Within DFT-r2SCAN, CaPtSb (space group Pnma) is found to have a crystal density of 8.85 g/cc, a decomposition energy (negative if stable) of -77 meV/atom, a cohesive energy per atom of 4.52 eV/atom and a density of states at the Fermi energy of 0.42 per eV per atom. Within DFT-r2SCAN, O₆Pr₂RhSc (space group #14) is found to have a crystal density of 6.89 g/cc and a decomposition energy (negative if stable) of -5 meV/atom. ZnS2 (space group Pa-3) was studied in DFT-r2SCAN, where its crystal density equals 4.09 g/cc, its decomposition energy (negative if stable) equals 145 meV/atom and its cohesive energy per atom equals 2.97 eV/atom. Within DFT-r2SCAN, AuBe₂Ta₂ (space group #65) is found to have a crystal density of 14.02 g/cc, a decomposition energy (negative if stable) of 52 meV/atom, a cohesive energy per atom of 5.57 eV/atom and a density of states at the Fermi energy of 0.33 per eV per atom. dicalcium hexaborate (space group #14) was studied in DFT-r2SCAN, where its crystal density equals 2.89 g/cc, its decomposition energy (negative if stable) equals -10 meV/atom and its cohesive energy per atom equals 6.68 eV/atom. Within DFT-r2SCAN, SrRh2Ga2 (space group I4/mmm) is found to have a crystal density of 7.47 g/cc, a decomposition energy (negative if stable) of -49 meV/atom, a cohesive energy per atom of 4.43 eV/atom and a density of states at the Fermi energy of 0.25 per eV per atom. In experiments on KMgCl3 (phase not stated), the density is 2.2 g/cm³. Within r2SCAN+rVV10, potassium magnesium trichloride (space group #127) is found to have a crystal density of 2.38 g/cc, a decomposition energy (negative if stable) of 14 meV/atom and a cohesive energy per atom of 3.61 eV/atom. Within DFT-PBE, Ta2B3Se (space group P-3m1) is found to have a crystal density of 10.09 g/cc, a decomposition energy (negative if stable) of -19 meV/atom, a cohesive energy per atom of 6.99 eV/atom and a density of states at the Fermi energy of 0.32 per eV per atom. Within r2SCAN+rVV10, Br₃CsHg (space group #152) is found to have a crystal density of 5.30 g/cc, a decomposition energy (negative if stable) of -10 meV/atom and a cohesive energy per atom of 2.38 eV/atom. C₂HgN₃ (space group #2) was studied in optB86b-vdW, where its crystal density equals 4.69 g/cc and its decomposition energy (negative if stable) equals 446 meV/atom. Within DFT-PBEsol, defect wurtzite C₂HN₃ is found to have a crystal density of 3.24 g/cc. K₂PtS₂ (space group #71) was studied in r2SCAN+rVV10, where its crystal density equals 4.74 g/cc, its decomposition energy (negative if stable) equals -120 meV/atom and its cohesive energy per atom equals 3.94 eV/atom. DyNaPb₂ (space group #139) was studied in DFT-r2SCAN, where its crystal density equals 8.73 g/cc and its density of states at the Fermi energy equals 0.507 per eV per atom. Within DFT-r2SCAN, CaYAl4 (space group F-43m) is found to have a crystal density of 3.18 g/cc, a decomposition energy (negative if stable) of 17 meV/atom, a cohesive energy per atom of 3.88 eV/atom and a density of states at the Fermi energy of 0.51 per eV per atom. Ag₂As₂Si (space group #122) was studied in DFT-r2SCAN, where its crystal density equals 6.35 g/cc, its decomposition energy (negative if stable) equals 56 meV/atom and its cohesive energy per atom equals 3.24 eV/atom. When ScI3 (R-3) is measured, the density is 4.7 g/cm³ and the cohesive energy is 3.23 eV per atom (heats of formation). scandium(III) iodide (space group #194) was studied in r2SCAN+rVV10, where its crystal density equals 3.95 g/cc, its decomposition energy (negative if stable) equals 143 meV/atom and its cohesive energy per atom equals 3.44 eV/atom. Within DFT-PBEsol, CdTeZr₂ (space group #225) is found to have a crystal density of 8.23 g/cc and a density of states at the Fermi energy of 0.97 per eV per atom. FNa₂ (space group #166) was studied in r2SCAN+rVV10, where its crystal density equals 1.89 g/cc, its cohesive energy per atom equals 2.92 eV/atom and its density of states at the Fermi energy equals 0.139 per eV per atom. Mg2HgTe3 (space group I-4m2) was studied in r2SCAN+rVV10, where its crystal density equals 5.17 g/cc and its cohesive energy per atom equals 2.71 eV/atom. In the lab, CuInTe2 (I-42d) shows a density of 6.1 g/cm³ (chalcopyrite). Within rev-vdW-DF2, chalcopyrite copper indium ditelluride is found to have a crystal density of 5.86 g/cc and a decomposition energy (negative if stable) of -24 meV/atom. Within DFT-r2SCAN, KO₃Pd₂ (space group #166) is found to have a crystal density of 5.00 g/cc, a decomposition energy (negative if stable) of -65 meV/atom and a cohesive energy per atom of 3.85 eV/atom. Na2HgPb (space group F-43m) was studied in DFT (LDA), where its crystal density equals 8.09 g/cc and its density of states at the Fermi energy equals 0.18 per eV per atom. Fe₂ReW₂ (space group #166) was studied in DFT-r2SCAN, where its crystal density equals 15.55 g/cc, its decomposition energy (negative if stable) equals 146 meV/atom, its cohesive energy per atom equals 6.42 eV/atom and its density of states at the Fermi energy equals 0.49 per eV per atom. AcBrC (space group #12) was studied in r2SCAN+rVV10, where its crystal density equals 6.44 g/cc, its decomposition energy (negative if stable) equals 6 meV/atom, its cohesive energy per atom equals 5.60 eV/atom and its density of states at the Fermi energy equals 0.36 per eV per atom.